Within hybrid DFT (HSE06), tetragonal Ti₄PtLi (P4/mmm) (remark: doubtful: it relaxed to a cell whose proportions differ from the given one's by over 8%) is found to have a volume of 16.6 Å³ per atom. tetragonal LaTiPt₂Zn (I-4m2) (under biaxial strain of +1.5% in the (100) plane) was studied in DFT (PBEsol), where its volume equals 19.4 Å³ per atom.